Valence-band holes in orthorhombic ReP3 (Pnma) was studied in HSE06 with spin–orbit coupling, where its (PF/τ)_max (300 K) equals 3.1 ×10¹⁰ W/(m K² s), its (PF/τ)_max (600 K) equals 11 ×10¹⁰ W/(m K² s) and its (PF/τ)_max (900 K) equals 21 ×10¹⁰ W/(m K² s). Within r2SCAN with spin–orbit coupling, electron transport in monoclinic Mg5CaSe6 (C2/m) is found to have a (PF/τ)_max (300 K) of 6.6 ×10¹⁰ W/(m K² s), a (PF/τ)_max (600 K) of 20 ×10¹⁰ W/(m K² s) and a (PF/τ)_max (900 K) of 35 ×10¹⁰ W/(m K² s).